{"formula": "(11-20)-oriented Ga3B2NP4 surface", "sg": "No. 160", "case": "3.4-Å-thick slab", "xc": "HSE06", "ionization energy [eV]": 6.2}
{"formula": "Y2Te3", "sg": "No. 70", "xc": "HSE06", "lattice constant a [Å]": 8.752, "lattice constant b [Å]": 12.31, "lattice constant c [Å]": 26.11, "density [g/cm³]": 5.295, "mean distance to the nearest neighbour [Å]": 3.068, "shortest distance between two atoms [Å]": 3.066}